DFT results

- CsS<sub>3</sub> (P-1): r2SCAN+SOC energy separation of the spin-split valence bands 0.00 meV, linear-in-k valence-band spin-splitting parameter 0.00 eV Å, spin splitting of the conduction band 0.00 meV, spin-splitting coefficient α<sub>CB</sub> 0.00 eV Å
- zinc disulfide (ZnS<sub>2</sub>) (Pa-3): r2SCAN+SOC energy separation of the spin-split valence bands 0.00 meV, linear-in-k valence-band spin-splitting parameter 0.00 eV Å, spin splitting of the conduction band 0.00 meV, spin-splitting coefficient α<sub>CB</sub> 0.00 eV Å
- KZnScCl6 (P-31c): r2SCAN+SOC energy separation of the spin-split valence bands 0.00 meV, linear-in-k valence-band spin-splitting parameter 0.00 eV Å, spin splitting of the conduction band 0.00 meV, spin-splitting coefficient α<sub>CB</sub> 0.00 eV Å
- silver gallium telluride (AgGaTe<sub>2</sub>) (P2<sub>1</sub>/c): r2SCAN+SOC energy separation of the spin-split valence bands 0.00 meV, linear-in-k valence-band spin-splitting parameter 0.00 eV Å, spin splitting of the conduction band 0.00 meV, spin-splitting coefficient α<sub>CB</sub> 0.00 eV Å
- F<sub>2</sub>ILiO<sub>2</sub> (Cmcm): r2SCAN+SOC energy separation of the spin-split valence bands 0.00 meV, linear-in-k valence-band spin-splitting parameter 0.00 eV Å, spin splitting of the conduction band 0.00 meV, spin-splitting coefficient α<sub>CB</sub> 0.00 eV Å
- CdCl<sub>9</sub>K<sub>3</sub>Mg<sub>2</sub> (P-3m1): r2SCAN+SOC energy separation of the spin-split valence bands 0.00 meV, linear-in-k valence-band spin-splitting parameter 0.00 eV Å, spin splitting of the conduction band 0.00 meV, spin-splitting coefficient α<sub>CB</sub> 0.00 eV Å
- Br<sub>6</sub>CsLiPb<sub>2</sub> (R3): r2SCAN+SOC energy separation of the spin-split valence bands 20 meV, linear-in-k valence-band spin-splitting parameter 0.30 eV Å, spin splitting of the conduction band 500 meV, spin-splitting coefficient α<sub>CB</sub> 2.1 eV Å
- Ruddlesden-Popper Cd<sub>2</sub>Cl<sub>7</sub>Rb<sub>3</sub>: r2SCAN+SOC energy separation of the spin-split valence bands 0.00 meV, linear-in-k valence-band spin-splitting parameter 0.00 eV Å, spin splitting of the conduction band 0.00 meV, spin-splitting coefficient α<sub>CB</sub> 0.00 eV Å